Formula, System, Functional, Minimum bond distance r_min(Si–F) [Å], Largest bond length d(Si–F) [Å], Si–O bond length to the surface [Å], Height z (z = 0 at the top heavy atom of the adsorbate-free surface) [Å]
hydroxylated monoclinic HfO2(001) surface (7.6 bridging OH/nm²), "Si atom (bonded to 4 F, and to O of the surface) of intact adsorbed SiF4, adsorbed at an areal density of 0.95/nm²", r2SCAN+rVV10, 1.59, 1.82, 1.69, 1.4